O_i defect in amorphous Ga-Zn oxide, cation ratio Ga:Zn = 5:1, charge -1, with O bonded to Ga at 2.09 Å, Zn at 2.09 Å, Ga at 2.14 Å by DFT (r2SCAN) (remark: a learned potential made the glass) → Bader charge q_Bader of that O -0.88 e
interstitial oxygen in amorphous indium gallium zinc oxide (In:Ga:Zn = 1:2:1), Q = -1, O coordination: 3 × Ga at 1.85, 1.86, 1.89 Å by DFT (r2SCAN) (remark: a learned potential made the glass) → Bader charge q_Bader of that O -1.25 e
interstitial oxygen in low-density amorphous InGaZnO4 (5.53 g/cm³), Q = -1, O coordination: 3 × In at 2.27, 2.30, 2.40 Å by DFT (r2SCAN) (remark: a learned potential made the glass) → Bader charge q_Bader of that O -0.88 e
interstitial O in amorphous In-Ga-Zn oxide (In:Ga:Zn = 1:3:2), charge -1, with O bonded to In at 2.12 Å, Ga at 2.22 Å, In at 2.26 Å by DFT (r2SCAN) (remark: a learned potential made the glass) → Bader charge q_Bader of that O -0.93 e
interstitial oxygen in amorphous indium gallium zinc oxide (In:Ga:Zn = 3:1:1), charge -1, with O bonded to In at 2.27 Å, In at 2.36 Å, Zn at 2.45 Å, In at 2.50 Å by DFT (r2SCAN) (remark: a learned potential made the glass) → Bader charge q_Bader of that O -0.88 e